Hf0.5Zr0.5O2:Gd (Pca2₁, 6.25% cation-site substitution, 1.56% of O sites vacant for charge balance), (001) layer biaxially strained by +1%, one Hf15Zr15Gd2O63 quasirandom cell, no configurational averaging / r2SCAN+rVV10 (remark: not checked against measurements) / lattice parameter a 5.321 angstrom / lattice parameter b 5.108 angstrom / lattice parameter c 5.064 angstrom
gas-phase dissociation SiMe(CF3) → Si(CF3) + CH3 / CCSD(T)//ωB97X-D3(BJ) (remark: not checked against measurements) / bond dissociation energy at 0 K 3.26 eV
gas-phase reaction TiCl(NMe2)3 → Ti(NMe2)3 + Cl / ωB97M-V//PBE0-D3(BJ) / bond dissociation energy at 298 K (as an enthalpy) 466.8 kJ mol⁻¹ / G(products) − G(reactants) at 298 K and 1 bar 425 kJ mol⁻¹ / G(products) − G(reactants) at 500 K and 1 bar 396 kJ mol⁻¹ / G(products) − G(reactants) at 700 K and 1 bar 368 kJ mol⁻¹
non-crystalline In-Zn oxide of metal composition In:Zn = 1:2, O atom (bonded to 3 Zn; 3.44 Å from the defect) at an O vacancy (charge +2; the missing O was bonded to 3 In and 1 Zn; nearest metals In at 2.3 Å, Zn at 2.5 Å, In at 2.7 Å, In at 3.2 Å and In at 3.3 Å) / LAK on r2SCAN geometries (remark: such values missed their lab check; a learned potential made the glass) / C_Q(¹⁷O) 4.51 MHz